Computed values

Within r2SCAN+rVV10, Yb(OH)2Cl (Pnma) (evaluated at temperature T = 300 K) is found to have a percent of heat-carrying phonon scattering due to four-phonon processes of 6 and a percentage contribution of tunneling to thermal conductivity of 4.